Computed values

formula  symmetry  method  photon energy at which the absorption coefficient reaches 10 μm⁻¹ [eV]  reflectance at 589 nm [%]  refractive index n (λ = 589 nm)  absorption index k at 589 nm  refractive index n (λ = 193 nm)
TaCsSb2O8  #12  r2SCAN meta-GGA  4.159  9.741  1.907  0.000  1.901